Simulation summary

C (Fd-3m), Sb on C's site, charge 0, spin 1/2, about C3v symmetry, nucleus: Sb with 7 C at 1.87 to 2.58 Å, part of the defect and with the most spin | HSE06 hybrid DFT (remark: the cell is far too small for this state; the isotropic part lacks core polarization) | principal ¹²¹Sb hyperfine value (smallest in size) 18.4 MHz | principal ¹²¹Sb hyperfine value (middle in size) 18.4 MHz | principal ¹²¹Sb hyperfine value (largest in size) 186 MHz